First-principles data

| Compound | Space group | System | Theory | E_form [eV/atom] | lab value |
|---|---|---|---|---|---|
| Fe₅Pd₄ | I4/mmm | - | DFT (r2SCAN) | -0.07 | - |
| Na5Pb | C2/m | - | DFT (r2SCAN) | -0.13 | - |
| CaAuGa | Pnma | - | DFT (r2SCAN) | -0.77 | - |
| Li₂AuZn | F4̄3m | - | DFT (r2SCAN) | -0.44 | - |
| ScRhSi | Pnma | spin polarization neglected | DFT (r2SCAN) | -1.17 | - |
| Cd₃In₂Se₆ | R3 | - | r2SCAN+rVV10 | -0.70 | - |
| alpha-rhombohedral B | - | - | DFT (r2SCAN) | 0.00 | B (amorphous): formation enthalpy 0.9 kcal/mol (298 K, relative to crystalline beta boron) |
| Ag₃SnTe₃ | R3̄ | - | hybrid DFT (HSE06) | -0.16 | - |
| CaTi₂SnO₆ | Pmm2 | - | hybrid DFT (HSE06) | -2.82 | - |
| PSe2 | P21 | - | r2SCAN+rVV10 | -0.03 | - |
| MnP-type VAs | Pnma | - | DFT-PBEsol | -0.56 | - |
| Pd₂InSn₂ | P4/mbm | - | DFT (r2SCAN) | -0.24 | - |